Within MACE-MPA-0 (machine-learned potential), LiAg3 (space group No. 221) (at the lattice parameters of PtAg3) is found to have a bulk modulus of 64 GPa.
Within SevenNet-0 (machine-learned potential), FeRhPtNi (space group No. 47) is found to have a bulk modulus of 158 GPa.